Task: estimate the PBE+D3(BJ) result for an atomically thin sheet of niobium disulfide (2L, parallel orientation, S eclipsing S).
Answer: work function φ 6.08 eV

Q: What does PBE give for orthorhombic YTaSi2 [Pmc21, no. 26]?
A: The V/N is 17.9 Å³/atom.

Task: estimate the PBE+D3(BJ) result for a sheet of CdI2 (two layers, turned 180°, I over I).
Answer: ionization potential 6.25 eV

Task: estimate the PBE result for A15 niobium-germanium (remark: doubtful).
Answer: average DOS within approximately ±0.4 eV of the Fermi level 1.050 states/eV per atom